First-principles data

With DFT-r2SCAN, we obtain for an In atom (bonded to 5 O; 2.54 Å from the defect) at an O vacancy (charge +2; the missing O was bonded to 2 In and 1 Ga; nearest metals Ga at 1.7 Å, In at 2.5 Å, In at 2.7 Å, Zn at 3.1 Å and In at 3.4 Å) in low-density amorphous InGaZnO4 (4.75 g/cm³) (remark: not checked against measurements; a learned potential made the glass; without the cell's charged background, about 0.2 eV higher per unit of positive charge; with the core hole its sign may differ) an initial-state In 1s binding-energy shift (relative to its element's mean in the defect-free film) of 0.44 eV and an initial-state In 1s binding-energy shift (relative to the same atom without the defect) of 0.40 eV.